Simulation summary

When silicon replacing vanadium (Si(V)) in monoclinic TaVO5 in P2_1/c (at (0.15, 0.74, 0.56), Wyckoff 4e, for the growth condition that minimizes the defect's E_f) is calculated with r2SCAN with HSE06 band edges (remark: further charges may be stable), the E_form at the VBM (q = 0) is 1.81 eV and the E_form at the VBM (q = -1) is 2.77 eV. When skutterudite CoSb3 is calculated with revTPSS, the ΔEf is -0.20 eV/atom. In the lab, CoSb3 (Im-3) shows a formation enthalpy of -0.174 eV/atom (skutterudite).